Calculated properties

formula & case & functional & remark & intensity-weighted ⟨ν̃_harm⟩ [cm^-1] & vibrational wavenumber in the harmonic approximation with hydrogen exchanged for deuterium [cm^-1] \\
\hline
α-cristobalite SiO2(101) with a single-silanol density of 4.9 nm⁻² & band of the bend of OH bonded to Si (the higher in wavenumber of 2 such; 2 modes per cell) at the reacting site after the step O-SiMe3* + Sn(NMe2)4 → O-Sn(NMe2)3* + SiMe3(NMe2) (earlier: SiMe3(NMe2) binds at O-H and loses NMe2 as HNMe2), slab model with a cell area of 1.6 nm² & r2SCAN+rVV10 & such values missed their lab check in r2SCAN+rVV10; the product may have lower forms & 1026 & 780 \\